Calculated properties

Task: estimate the GGA-PBE result for Co$_3$Si [No. 221].
Answer: magnetic moment per atom 0.33 μB per atom

Q: What does r²SCAN+rVV10 give for thallium(III) oxychloride [No. 39]?
A: The magnetic moment per atom is 0.00 μB per atom.

Task: estimate the HSE result for Cu4AuSc5O10 [P-1].
Answer: magnetic moment per atom 0.00 μB per atom

Task: estimate the r²SCAN result for La2Ni2I [P-6m2].
Answer: magnetic moment per atom 0.00 μB per atom

Task: estimate the r²SCANh result for YPtSb [F-43m].
Answer: magnetic moment per atom 0.00 μB per atom

Task: estimate the r²SCAN result for rubidium aluminium molybdate [No. 147].
Answer: magnetic moment per atom 0.00 μB per atom

Q: What does r²SCAN give for OsPZr [No. 189]?
A: The magnetic moment per atom is 0.00 μB per atom.

Task: estimate the r²SCAN result for BaPbTi2O6 [P4mm].
Answer: magnetic moment per atom 0.00 μB per atom

Task: estimate the r²SCAN result for Cs$_2$O$_2$Zn [No. 14].
Answer: magnetic moment per atom 0.00 μB per atom

Task: estimate the r²SCAN+rVV10 result for iodosyl sulfate [No. 15].
Answer: magnetic moment per atom 0.00 μB per atom

Task: estimate the r²SCAN result for hexagonal Laves phase zirconium dialuminide.
Answer: magnetic moment per atom 0.00 μB per atom

Task: estimate the r²SCAN+rVV10 result for half-Heusler NbRuSb [No. 216].
Answer: magnetic moment per atom 0.00 μB per atom

Q: What does r²SCAN give for ThAlGeSi [Cmcm]?
A: The magnetic moment per atom is 0.00 μB per atom.

Q: What does r²SCAN+rVV10 give for Cl$_4$SrZn [No. 88]?
A: The magnetic moment per atom is 0.00 μB per atom.

Q: What does r²SCAN give for AgMo$_6$S$_8$ [No. 148]?
A: The magnetic moment per atom is 0.00 μB per atom.

Task: estimate the r²SCAN result for tetragonal ErNi2Si2 [I4/mmm] (remark: 4f moments left out).
Answer: magnetic moment per atom 0.00 μB per atom